Computed values

| crystal | space group | case | theory | remark | result |
|---|---|---|---|---|---|
| the reaction CHCHCC* → C2H2* + C2* on Al/Cu-terminated η2-CuAl(001) (axes b < c < a) | - | - | rev-vdW-DF2 | this method missed its lab check | activation energy from the adsorbed reactant 1.08 eV |
| a single Ag adatom at a close-packed step of Au(100) | - | - | PBEsol | the same calculation in r2SCAN+rVV10 missed its lab check on metal adatoms | atomic adsorption energy at the ascending step edge, relative to the free atom (negative if bound) -3.044 eV |
| ligand redistribution SiHCl3(g) + SiF4(g) → SiCl3F(g) + SiHF3(g) | - | - | transition-state theory with Eckart tunneling on PBE0-D3(BJ)//ωB97X-D3(BJ) | not checked against measurements | log10(k∞/cm³ molecule⁻¹ s⁻¹) at 100 °C -40.0; log10(k∞/cm³ molecule⁻¹ s⁻¹) at 200 °C -34.5; log10(k∞/cm³ molecule⁻¹ s⁻¹) at 300 °C -31.0; log10(k∞/cm³ molecule⁻¹ s⁻¹) at 400 °C -28.4 |
| SiH3Cl* → SiH2Cl* + H* step on Co/Si-terminated CoSi(100) carrying 2.6 preadsorbed acetylacetonate (acac) ligands per nm² | - | 1.56 nm² cell, acac: acetylacetonate | harmonic transition-state theory on RPBE//rev-vdW-DF2 | the barrier may be too high, as the path starts above the reactants' lowest state | base-10 logarithm of the per-site reverse rate constant in s⁻¹ at 300 °C and unit coverages 5.0; log10(reaction probability per collision from the gas) at 300 °C, site blocking by the layer ignored -11.6 |
| SiO2 on unstrained Si0.25Ge0.75(001) | - | Ge dangling bond (backed by two Ge and one Si) (charge -1; 0.1 Å into the Si0.25Ge0.75 from the interface; nearest its centre are Ge at 0.0 Å, Si at 2.5 Å and Ge at 2.5 Å) in a stack | PBEsol on HSE06 geometries | atoms' shifts narrowly missed their lab check; one small model of the interface; the alloy is an ordered stand-in | mean defect-induced chemical shift of the oxygen 1s binding energy (initial state, 2 atoms at 3.6 Å from the defect centre) -0.48 eV; initial-state O 1s BE with the defect minus that without it, for one atom 3.7 Å from the defect center -0.29 eV; initial-state O 1s BE with the defect minus that without it, for one atom 3.8 Å from the defect center -0.29 eV; initial-state Si 2p BE with the defect minus that without it, for one atom 3.9 Å from the defect center -0.33 eV; initial-state Si 2p BE with the defect minus that without it, for one atom 4.0 Å from the defect center -0.25 eV; initial-state O 1s BE with the defect minus that without it, for one atom 4.0 Å from the defect center -0.28 eV |
| TaCl5 adsorbed on bare monoclinic HfO2(001) | - | coverage 0.95 per nm², reacted: split into TaCl4 (on Hf and O) and Cl (on Hf), 1 Ta-Cl bond opened | rev-vdW-DF2//r2SCAN+rVV10 | not checked against measurements; the surface is metastable, as it has a lower form; other products may be lower | reaction energy for chemisorption from the gas, with reaction at the surface (negative = exothermic) -3.87 eV |
| Ge4SeS3 | P-1 | interstitial P, an ordered alloy | r2SCAN+rVV10 with HSE06 band edges | a lower state may be missing; a charge may not be stable | E(3+/+) - E_VBM 0.12 eV; E_CBM - E(3+/+) 1.50 eV |
| CoCl adsorbed on the mixed aluminum/cobalt-terminated (110) face of CoAl already covered with 6.6 hydrogen atoms per square nanometer | - | 0.91 nm² of surface per periodic cell | rev-vdW-DF2 | this method missed its lab check on clean surfaces; the program warned about an electronic state | E_ads − E_ads(clean surface), positive if weaker 0.13 eV |
| PtAl2 | Fm-3m | antisite disorder, long-range order parameter 0.00, where 1 is ordered and 0 random | PBEsol | the lattice partly rebuilt itself on relaxing; a cell changed shape, which a film might not allow | density of states at the Fermi level 0.29 states/(eV atom); excess energy per atom over the defect-free crystal 0.234 eV/atom |
| a free-standing (010) film of 6 cation layers cut from polar orthorhombic (Pca21) HfO2 | - | polar axis c, 2×1 cell, bare, doped with 2 Y for Hf and 1 O vacancy per 53 Å² cell, dopants in the outermost cation layer at the face with the higher vacuum level before doping | PBEsol on r2SCAN+rVV10 geometries | the same calculation in r2SCAN+rVV10 missed its lab check; includes the doped film's leaving its phase with the dopants in the middle | dopant segregation energy E_seg referenced to the film's middle layers (negative when segregation is favoured) 0.313 eV per Y |
| LaCl3(10-10) | - | reaction La* + 3 Cl* + Hacnac(g) → La vacancy + LaCl2(acnac)(g) + HCl(g) (acnac = 4-iminopent-2-en-2-olate) at a top La atom (originally bonded to 8 Cl), simulation cell with a 1.96 nm² cross-section parallel to the surface | rev-vdW-DF2//r2SCAN+rVV10 | r2SCAN+rVV10 missed its lab check on which materials etch | total reaction energy per atom removed 4.26 eV |
| reaction Ti(N(CH3)2)3(Cp)* → Ti(CH3NCH2)(N(CH3)2)2(Cp)* + H* on Si-terminated C54-TiSi2(111) precovered with 17.6 Ti per nm² | - | 1.82 nm² of surface per periodic cell | rev-vdW-DF2 | this method missed its lab check on clean surfaces' barriers; the program warned about an electronic state | transition-state energy relative to the gas-phase reactant -3.30 eV |
| (Al, Mo) co-doped monoclinic HfO2 (P21/c) with 12.5% Al and 6.25% Mo on the cation sites | - | zero stress, one Hf26Al4Mo2O64 special quasirandom structure (SQS) | LDA | - | mean strain-clamped static permittivity, electronic plus ionic 21.5; lowest principal static dielectric constant at constant strain 15.2; intermediate principal clamped static permittivity ε^S 19.5; ε_max^S (static, largest principal value) 29.7 |
| TaTiN2 | I4_1/amd | Ga_{N}, chemically ordered alloy | r2SCAN | - | Bader charge on Ga -1.20 e; Ga site moment, m(Ga) 0 μB; defect relaxation volume 14.5 Å^3; shortest gallium-titanium distance 2.31 Å; shortest gallium-tantalum distance 2.38 Å; shortest gallium-nitrogen distance 2.95 Å |
| wurtzite aluminium nitride | P6_3mc | Ti_{Al}, charge -1, spin 1, about C3v symmetry, nucleus: N with 3 Al at 1.84 Å and 1 Ti at 2.22 Å, 2.22 Å from the atom with the most spin | HSE06 | - | isotropic part of the nitrogen-14 hyperfine tensor -2.57 MHz; ¹⁴N anisotropic hyperfine constant b (A∥ = a + 2b) -0.33 MHz; ¹⁴N NQCC -0.17 MHz; EFG asymmetry parameter η 0.00; Voronoi spin population of the atom 0.046 electrons; PAW-sphere s spin population of the atom -0.002 electrons |
| non-crystalline In-Zn oxide of metal composition In:Zn = 5:1 | - | In atom (bonded to 5 O; 2.44 Å from the defect) at interstitial H (charge +1; as a hydroxyl; nearest metals In at 2.4 Å, In at 2.6 Å, Zn at 2.8 Å, In at 2.8 Å and In at 2.8 Å) | r2SCAN | such values missed their lab check, which had only other elements; a learned potential made the glass | C_Q(¹¹⁵In) 199 MHz; EFG asymmetry parameter η 0.31 |